According to G0W0 from HSE06, IrO6Y3 in R-3 has a least direct gap by G0W0 from HSE06 of 4.66 eV and an excess of the least direct gap over the band gap by G0W0 from HSE06 of 0.00 eV.
At the r2SCAN+rVV10 level, Ag3K3Sb2 in R-3m shows a shear modulus of 12 GPa and a Young's modulus of 31 GPa.
According to DFT-r2SCAN, Fe5Ni7 in C2/m has a shear modulus of 67 GPa and a Young's modulus of 181 GPa.
At the DFT-r2SCAN level, the (101) surface of As2NbNi4 in P42/mnm (spin polarisation off) shows a surface energy of 1.51 J/m².
According to r2SCAN+U, CoLa2O12Sr2W2 in R-3m has a formation energy of -2.90 eV per atom.
At the r2SCAN+DMFT at 600 K with a fixed double counting, paramagnetic level, CSbTi3 in Imma (double counting: fixed, bands: r2scan, kelvin: 600) shows a paramagnet's gap by DMFT of 0.0 eV, a mass enhancement by DMFT of 1.19, an electronic heat capacity coefficient γ by DMFT, per formula unit of 8.6 mJ/(mol K²), a paramagnet's largest lasting local moment along one axis by DMFT of 0.12 μB and a largest instantaneous local moment along one axis by DMFT of 1.59 μB.
At the DFT-r2SCAN level, Fe3PbSi2 in P6/mmm shows a formation energy of 0.07 eV per atom.
At the DFT-r2SCAN level, F2Sr2Te in P-3m1 shows a net magnetic moment of 0.00 μB per atom.
According to DFT-r2SCAN, Ti2Zn2In in I4/mmm has a shear modulus of 68 GPa and a Young's modulus of 167 GPa.
According to DFT-r2SCAN, Ba3Bi2O8 in R-3m has a density of 6.59 g/cm³, an energy above competing phases of 99 meV/atom and a cohesive energy of 4.49 eV/atom.
At the DFT-r2SCAN level, NTi4 in C2/m shows a shear modulus of 91 GPa and a Young's modulus of 227 GPa.
At the r2SCAN+rVV10 level, V5Te8 in C2/m shows a formation energy of -0.56 eV per atom.